Relaxed structures from a DFT study of these cases:
- H in place of one Ru atom in the top plane of the Al/Ru-terminated RuAl(110) surface; H sits at the side of the vacancy
- H in place of one Ru atom 2.1 Å below the Al/Ru-terminated RuAl(110) surface; H sits at the side of the vacancy
- H in place of one Ru atom 4.2 Å below the Al/Ru-terminated RuAl(110) surface; H sits at the side of the vacancy

They can include metastable forms, forms that only their symmetry keeps from distorting, and reference structures, such as a clean host or a free molecule. Many lattices were held, and may come from another functional. Learned potentials proposed many of the starting structures, and made any amorphous part.

A slab (36 Al, 1 H and 35 Ru atoms), relaxed in rev-vdW-DF2 with the first 24 atoms held:
72
Lattice="8.9748 0 0 -2.9916 8.4615 0 0 0 24.1" pbc="T T F"
Ru 4.487 0 5.5
Al 1.994 0.705 5.5
Ru -0.499 1.41 5.5
Al 5.983 2.115 5.5
Ru 3.49 2.821 5.5
Al 0.997 3.526 5.5
Ru -1.496 4.231 5.5
Al 4.986 4.936 5.5
Ru 2.493 5.641 5.5
Al 0 6.346 5.5
Ru -2.493 7.051 5.5
Al 3.989 7.756 5.5
Al 0 0 7.615
Ru 6.482 0.705 7.615
Al 3.989 1.41 7.615
Ru 1.496 2.115 7.615
Al -0.997 2.821 7.615
Ru 5.485 3.526 7.615
Al 2.992 4.231 7.615
Ru 0.499 4.936 7.615
Al -1.994 5.641 7.615
Ru 4.487 6.346 7.615
Al 1.994 7.051 7.615
Ru -0.499 7.756 7.615
Al 1.994 0.705 9.713
Ru -0.496 1.416 9.723
Al 5.983 2.115 9.708
Ru 3.491 2.821 9.722
Al 0.998 3.535 9.719
Ru -1.495 4.229 9.719
Al 4.986 4.937 9.708
Ru 2.493 5.645 9.718
Al -0.001 6.339 9.717
Ru -2.493 7.05 9.721
Al 3.99 7.757 9.707
Ru 1.493 8.456 9.721
Ru 6.483 0.703 11.814
Al 3.992 1.404 11.832
Ru 1.491 2.124 11.832
Al 7.973 2.828 11.839
Ru 5.478 3.525 11.811
Al 2.987 4.242 11.833
Al -1.99 5.636 11.842
Ru 4.496 6.349 11.814
Al 1.996 7.046 11.843
Ru -0.495 7.749 11.833
Al -2.989 8.459 11.834
Ru 0.496 4.94 11.864
Al 1.994 0.704 13.906
Ru -0.495 1.417 13.921
Al 5.975 2.1 13.916
Ru 3.485 2.826 13.908
Al 4.986 4.939 13.912
Ru -2.483 7.047 13.936
Al 3.997 7.768 13.918
Ru 1.491 8.452 13.94
Al 0.997 3.534 13.962
Ru -1.496 4.23 13.979
Ru 2.49 5.645 13.976
Al -0.004 6.351 13.98
Ru 6.469 0.689 16.032
Al 4.039 1.463 16.035
Ru 1.524 2.053 16.006
Al 7.979 2.756 16.028
Ru 5.554 3.557 16.008
Al 3.047 4.178 16.013
Al -1.997 5.708 16.044
Ru 4.439 6.331 16.015
Al 1.954 7.071 16.042
Al 5.934 8.439 16.036
Ru -0.505 7.81 16.097
H -0.274 6.299 16.826

A slab (36 Al, 1 H and 35 Ru atoms), relaxed in rev-vdW-DF2 with the first 24 atoms held:
72
Lattice="8.9748 0 0 -2.9916 8.4615 0 0 0 24.1" pbc="T T F"
Ru 4.487 0 5.5
Al 1.994 0.705 5.5
Ru -0.499 1.41 5.5
Al 5.983 2.115 5.5
Ru 3.49 2.821 5.5
Al 0.997 3.526 5.5
Ru -1.496 4.231 5.5
Al 4.986 4.936 5.5
Ru 2.493 5.641 5.5
Al 0 6.346 5.5
Ru -2.493 7.051 5.5
Al 3.989 7.756 5.5
Al 0 0 7.615
Ru 6.482 0.705 7.615
Al 3.989 1.41 7.615
Ru 1.496 2.115 7.615
Al -0.997 2.821 7.615
Ru 5.485 3.526 7.615
Al 2.992 4.231 7.615
Ru 0.499 4.936 7.615
Al -1.994 5.641 7.615
Ru 4.487 6.346 7.615
Al 1.994 7.051 7.615
Ru -0.499 7.756 7.615
Al 1.994 0.706 9.713
Ru -0.497 1.416 9.724
Al 5.982 2.116 9.708
Ru 3.491 2.821 9.723
Al 0.998 3.535 9.719
Ru -1.496 4.229 9.718
Al 4.985 4.937 9.709
Ru 2.493 5.645 9.718
Al -0.001 6.339 9.717
Ru -2.493 7.05 9.721
Al 3.99 7.756 9.708
Ru 1.493 8.456 9.722
Ru 6.482 0.704 11.813
Al 3.992 1.406 11.834
Ru 1.492 2.123 11.832
Al 7.972 2.831 11.837
Ru 5.477 3.526 11.812
Al 2.987 4.24 11.834
Al -1.99 5.637 11.84
Ru 4.496 6.348 11.814
Al 1.997 7.045 11.845
Ru -0.493 7.751 11.833
Al -2.99 8.458 11.833
Ru 0.497 4.94 11.862
Al 1.998 0.706 13.909
Ru -0.495 1.421 13.915
Al 5.977 2.102 13.915
Ru 3.485 2.824 13.913
Al 4.988 4.939 13.918
Ru -2.482 7.051 13.933
Al 3.998 7.77 13.916
Ru 1.493 8.45 13.941
Al 0.997 3.536 13.962
Ru -1.495 4.234 13.978
Ru 2.493 5.642 13.977
Al -0.004 6.352 13.978
Ru 6.468 0.69 16.029
Al 4.033 1.456 16.036
Ru 1.511 2.051 16.006
Al 7.98 2.759 16.023
Ru 5.553 3.548 16.011
Al 3.055 4.179 16.019
Al -2.007 5.707 16.038
Ru 4.43 6.339 16.015
Al 1.946 7.07 16.044
Al 5.932 8.444 16.029
Ru -0.512 7.806 16.098
H 0.203 6.449 16.811

A slab (36 Al, 1 H and 35 Ru atoms), relaxed in rev-vdW-DF2 with the first 24 atoms held:
72
Lattice="8.9748 0 0 -2.9916 8.4615 0 0 0 24.1" pbc="T T F"
Ru 4.487 0 5.5
Al 1.994 0.705 5.5
Ru -0.499 1.41 5.5
Al 5.983 2.115 5.5
Ru 3.49 2.821 5.5
Al 0.997 3.526 5.5
Ru -1.496 4.231 5.5
Al 4.986 4.936 5.5
Ru 2.493 5.641 5.5
Al 0 6.346 5.5
Ru -2.493 7.051 5.5
Al 3.989 7.756 5.5
Al 0 0 7.615
Ru 6.482 0.705 7.615
Al 3.989 1.41 7.615
Ru 1.496 2.115 7.615
Al -0.997 2.821 7.615
Ru 5.485 3.526 7.615
Al 2.992 4.231 7.615
Ru 0.499 4.936 7.615
Al -1.994 5.641 7.615
Ru 4.487 6.346 7.615
Al 1.994 7.051 7.615
Ru -0.499 7.756 7.615
Al 1.994 0.705 9.71
Ru -0.497 1.415 9.721
Al 5.981 2.117 9.713
Ru 3.49 2.821 9.72
Al 0.997 3.535 9.716
Ru 7.478 4.228 9.718
Al 4.985 4.936 9.712
Ru 2.492 5.643 9.717
Al -0.001 6.336 9.717
Ru 6.481 7.05 9.721
Al 3.989 7.755 9.713
Ru 1.493 8.457 9.721
Ru 6.48 0.705 11.82
Al 3.989 1.412 11.827
Ru 1.489 2.12 11.827
Al 7.972 2.827 11.835
Ru 5.475 3.529 11.825
Al 2.987 4.236 11.835
Al -1.992 5.635 11.838
Ru 4.495 6.343 11.824
Al 1.997 7.042 11.833
Ru -0.495 7.751 11.827
Al 5.98 8.46 11.829
Ru 0.496 4.934 11.864
Al 1.995 0.705 13.904
Ru -0.494 1.418 13.922
Al 5.976 2.108 13.924
Ru 3.485 2.821 13.92
Ru -2.489 7.05 13.923
Al 3.997 7.763 13.924
Ru 1.492 8.452 13.917
Al 1 3.526 13.964
Ru -1.495 4.227 13.97
Al 4.986 4.935 13.957
Ru 2.491 5.643 13.964
Al -0.001 6.346 13.961
Ru 6.477 0.702 16.021
Al 4.034 1.435 16.029
Ru 1.518 2.058 16.008
Al -0.981 2.777 16.026
Al 3.002 4.183 16.006
Al -1.981 5.698 15.998
Al 1.971 7.085 16.021
Ru -0.516 7.816 16.009
Al 5.939 8.44 16.033
Ru 5.532 3.53 16.078
Ru 4.435 6.344 16.074
H 5.345 5.07 17.008

A slab (36 Al, 1 H and 35 Ru atoms), relaxed in rev-vdW-DF2 with the first 24 atoms held:
72
Lattice="8.9748 0 0 -2.9916 8.4615 0 0 0 24.1" pbc="T T F"
Ru 4.487 0 5.5
Al 1.994 0.705 5.5
Ru -0.499 1.41 5.5
Al 5.983 2.115 5.5
Ru 3.49 2.821 5.5
Al 0.997 3.526 5.5
Ru -1.496 4.231 5.5
Al 4.986 4.936 5.5
Ru 2.493 5.641 5.5
Al 0 6.346 5.5
Ru -2.493 7.051 5.5
Al 3.989 7.756 5.5
Al 0 0 7.615
Ru 6.482 0.705 7.615
Al 3.989 1.41 7.615
Ru 1.496 2.115 7.615
Al -0.997 2.821 7.615
Ru 5.485 3.526 7.615
Al 2.992 4.231 7.615
Ru 0.499 4.936 7.615
Al -1.994 5.641 7.615
Ru 4.487 6.346 7.615
Al 1.994 7.051 7.615
Ru -0.499 7.756 7.615
Ru 4.486 0.004 9.726
Al 1.988 0.703 9.727
Ru 8.474 1.41 9.721
Al 5.987 2.117 9.728
Ru 3.493 2.811 9.714
Al 1.005 3.52 9.698
Ru -1.495 4.229 9.718
Al 4.985 4.927 9.7
Ru 2.491 5.647 9.736
Al -0.001 6.356 9.707
Ru -2.493 7.052 9.72
Al 3.983 7.765 9.704
Al 0.016 0.015 11.842
Ru 6.475 0.682 11.849
Al 3.986 1.417 11.83
Ru 1.485 2.145 11.84
Al 7.955 2.806 11.845
Ru 5.471 3.552 11.837
Al 2.994 4.234 11.805
Ru 0.486 4.922 11.812
Al -1.989 5.647 11.847
Ru 4.504 6.353 11.811
Ru -0.481 7.749 11.844
Al 1.996 7.035 11.853
Ru 4.486 0.012 13.942
Al 1.982 0.711 13.934
Al 5.984 2.135 13.934
Ru 3.474 2.862 13.935
Al 0.977 3.535 13.949
H 2.926 4.419 13.928
Al 0.033 6.318 13.931
Ru 6.478 7.051 13.95
Al 3.981 7.699 13.928
Ru 8.461 1.399 13.952
Ru -1.476 4.238 13.951
Al 4.998 4.959 13.952
Ru 6.466 0.648 15.991
Ru 1.493 2.153 16.032
Ru 5.461 3.546 16.035
Al 2.982 4.282 16.049
Al 2.014 6.954 15.97
Ru -0.455 7.741 16
Al 0.042 0.023 16.068
Al 3.985 1.423 16.083
Al 7.933 2.79 16.072
Ru 0.465 4.911 16.057
Al -1.995 5.648 16.071
Ru 4.517 6.373 16.06

A slab (36 Al, 1 H and 35 Ru atoms), relaxed in rev-vdW-DF2 with the first 24 atoms held:
72
Lattice="8.9748 0 0 -2.9916 8.4615 0 0 0 24.1" pbc="T T F"
Ru 4.487 0 5.5
Al 1.994 0.705 5.5
Ru -0.499 1.41 5.5
Al 5.983 2.115 5.5
Ru 3.49 2.821 5.5
Al 0.997 3.526 5.5
Ru -1.496 4.231 5.5
Al 4.986 4.936 5.5
Ru 2.493 5.641 5.5
Al 0 6.346 5.5
Ru -2.493 7.051 5.5
Al 3.989 7.756 5.5
Al 0 0 7.615
Ru 6.482 0.705 7.615
Al 3.989 1.41 7.615
Ru 1.496 2.115 7.615
Al -0.997 2.821 7.615
Ru 5.485 3.526 7.615
Al 2.992 4.231 7.615
Ru 0.499 4.936 7.615
Al -1.994 5.641 7.615
Ru 4.487 6.346 7.615
Al 1.994 7.051 7.615
Ru -0.499 7.756 7.615
Ru 4.485 0.001 9.724
Al 1.991 0.703 9.728
Ru -0.498 1.41 9.718
Al 5.985 2.116 9.716
Ru 3.489 2.819 9.724
Al 1.004 3.52 9.7
Ru -1.495 4.23 9.716
Al 4.984 4.929 9.702
Ru 2.491 5.64 9.746
Al 0 6.354 9.702
Ru 6.48 7.053 9.717
Al 3.981 7.761 9.7
Al 0.021 0.019 11.837
Ru 6.481 0.687 11.83
Al 3.984 1.407 11.83
Ru 1.496 2.147 11.842
Al 7.961 2.81 11.831
Ru 5.471 3.533 11.826
Ru 0.49 4.929 11.813
Al -1.992 5.636 11.837
Ru 4.506 6.358 11.813
Ru -0.481 7.736 11.836
Al 2.997 4.248 11.865
Al 2.002 7.039 11.864
Al 1.99 0.693 13.922
Ru -0.486 1.429 13.935
Al 5.995 2.122 13.92
Ru 3.488 2.822 13.934
Al 1.032 3.584 13.942
Ru -1.461 4.235 13.935
Al 5.009 4.917 13.915
Al 0.038 6.33 13.943
Ru 6.467 7.042 13.93
Al 3.996 7.778 13.915
Ru 1.498 8.453 13.935
H 3.391 5.953 14.796
Al 8.952 0.005 16.038
Ru 6.438 0.682 16.01
Ru 1.46 2.13 16.005
Ru 5.427 3.499 16.012
Al 2.936 4.223 16.032
Al 6.929 5.61 16.041
Ru 4.396 6.323 16.003
Al 1.929 7.022 16.03
Ru -0.538 7.721 16.017
Al 3.936 1.38 16.067
Al 7.92 2.798 16.055
Ru 0.436 4.908 16.064

A slab (36 Al, 1 H and 35 Ru atoms), relaxed in rev-vdW-DF2 with the first 24 atoms held:
72
Lattice="8.9748 0 0 -2.9916 8.4615 0 0 0 24.1" pbc="T T F"
Ru 4.487 0 5.5
Al 1.994 0.705 5.5
Ru -0.499 1.41 5.5
Al 5.983 2.115 5.5
Ru 3.49 2.821 5.5
Al 0.997 3.526 5.5
Ru -1.496 4.231 5.5
Al 4.986 4.936 5.5
Ru 2.493 5.641 5.5
Al 0 6.346 5.5
Ru -2.493 7.051 5.5
Al 3.989 7.756 5.5
Al 0 0 7.615
Ru 6.482 0.705 7.615
Al 3.989 1.41 7.615
Ru 1.496 2.115 7.615
Al -0.997 2.821 7.615
Ru 5.485 3.526 7.615
Al 2.992 4.231 7.615
Ru 0.499 4.936 7.615
Al -1.994 5.641 7.615
Ru 4.487 6.346 7.615
Al 1.994 7.051 7.615
Ru -0.499 7.756 7.615
Al 1.99 0.709 9.716
Ru -0.5 1.414 9.719
Al 5.979 2.103 9.723
Ru 3.507 2.812 9.718
Al 1.013 3.536 9.712
Ru 7.478 4.204 9.731
Al 4.988 4.938 9.693
Ru 2.494 5.663 9.722
Al -0.02 6.33 9.713
Ru 6.463 7.067 9.726
Al 3.983 7.766 9.723
Ru 1.487 8.454 9.71
Al 8.961 0 11.847
Al 3.961 1.434 11.821
Ru 1.463 2.113 11.828
Ru 5.485 3.538 11.823
Al 2.977 4.222 11.828
Ru 0.493 4.925 11.834
Al -1.977 5.655 11.833
Ru 4.494 6.345 11.823
Al 1.993 7.029 11.827
Ru -0.48 7.766 11.817
Al 7.951 2.799 11.852
H 5.596 0.398 12.719
Ru 4.517 0.015 13.911
Al 2.008 0.71 13.932
Al 5.997 2.14 13.92
Ru 3.517 2.823 13.922
Al 1.018 3.532 13.938
Ru -1.483 4.229 13.931
Al 4.998 4.947 13.944
Ru 2.507 5.659 13.921
Al 0.002 6.356 13.931
Ru -2.487 7.067 13.931
Al 4.013 7.747 13.926
Ru -0.492 1.413 13.956
Ru 6.503 0.721 15.991
Ru 1.519 2.122 16.038
Ru 5.497 3.535 16.032
Al 2.997 4.23 16.038
Ru 0.513 4.952 16.028
Al -1.98 5.653 16.034
Ru 4.492 6.345 16.041
Al 2.011 7.059 16.049
Ru -0.475 7.763 16.038
Al 3.997 1.423 16.053
Al -0.976 2.84 16.061
Al -2.972 8.458 16.064

A slab (36 Al, 1 H and 35 Ru atoms), relaxed in rev-vdW-DF2 with the first 24 atoms held:
72
Lattice="8.9748 0 0 -2.9916 8.4615 0 0 0 24.1" pbc="T T F"
Ru 4.487 0 5.5
Al 1.994 0.705 5.5
Ru -0.499 1.41 5.5
Al 5.983 2.115 5.5
Ru 3.49 2.821 5.5
Al 0.997 3.526 5.5
Ru -1.496 4.231 5.5
Al 4.986 4.936 5.5
Ru 2.493 5.641 5.5
Al 0 6.346 5.5
Ru -2.493 7.051 5.5
Al 3.989 7.756 5.5
Al 0 0 7.615
Ru 6.482 0.705 7.615
Al 3.989 1.41 7.615
Ru 1.496 2.115 7.615
Al -0.997 2.821 7.615
Ru 5.485 3.526 7.615
Al 2.992 4.231 7.615
Ru 0.499 4.936 7.615
Al -1.994 5.641 7.615
Ru 4.487 6.346 7.615
Al 1.994 7.051 7.615
Ru -0.499 7.756 7.615
Al 1.997 0.709 9.717
Ru -0.493 1.417 9.72
Al 5.986 2.099 9.712
Ru 3.512 2.813 9.732
Al 1.014 3.538 9.713
Ru 7.472 4.208 9.736
Al 4.984 4.941 9.701
Ru 2.489 5.666 9.728
Al -0.019 6.334 9.715
Ru 6.468 7.069 9.724
Al 3.99 7.761 9.694
Ru 1.491 8.457 9.72
Al 0.03 0.005 11.842
Al 3.994 1.403 11.844
Ru 1.485 2.116 11.833
Al 7.971 2.798 11.849
Ru 5.483 3.531 11.827
Al 2.979 4.225 11.84
Ru 0.492 4.927 11.838
Al -1.982 5.653 11.839
Ru 4.48 6.37 11.839
Al 1.977 7.042 11.847
Ru -0.478 7.76 11.832
H 3.931 7.926 11.834
Al 1.999 0.709 13.937
Al 5.992 2.097 13.911
Ru 3.513 2.814 13.932
Al 1.01 3.529 13.941
Ru 7.473 4.213 13.93
Al 4.988 4.938 13.947
Ru 2.492 5.66 13.941
Al -0.011 6.341 13.94
Ru 6.47 7.068 13.94
Ru 4.492 0.001 13.951
Ru -0.498 1.409 13.953
Al 3.991 7.757 13.962
Ru 6.484 0.714 16.02
Ru 1.509 2.118 16.045
Ru 5.494 3.524 16.028
Al 2.993 4.222 16.046
Ru 0.504 4.937 16.039
Al -1.985 5.645 16.041
Ru 4.491 6.336 16.049
Ru -0.504 7.753 16.045
Al 3.984 1.418 16.064
Al -0.987 2.83 16.062
Al 1.998 7.053 16.071
Al -2.985 8.456 16.074
